Task: estimate the r²SCAN+U with the gap of HSE06, with independent particles result for HfTiVO6 (P42nm).
Answer: thin-film extinction coefficient (k) at λ = 193 nm 1.25 and n_film(193 nm) 2.13

Task: estimate the r²SCAN with the gap of HSE06, with independent particles result for CdZnTeI2 (Imm2).
Answer: thin-film extinction coefficient (k) at λ = 193 nm 1.54 and n_film(193 nm) 2.32